First-principles data

r2SCAN meta-GGA gives Pd2P4S11O (P2) a mean nearest-neighbour (NN) separation for oxygen of 1.650 Å and a mean nearest-neighbour (NN) separation for sulfur of 2.035 Å.